{"formula": "pristine W(110)", "case": "surface W atom (bonded to H and 10 W, and to C of the adsorbate; level with the adsorbate-free surface's top heavy atom; one of 2 alike) beside the adsorbed product of the step AlMe2(OiPr) → AlMe(OiPr)* + Me*, surface coverage 0.88 nm⁻²", "xc": "RPBE ΔSCF on r²SCAN+rVV10 geometries", "remark": "its lab check passed, but had no case like this; the product may have lower forms", "core-level W 4f7/2 binding energy (from the Fermi level, calibrated to one measured line) [eV]": 31.24, "core-level W 4f7/2 binding-energy shift (relative to the substrate's own line) [eV]": -0.15}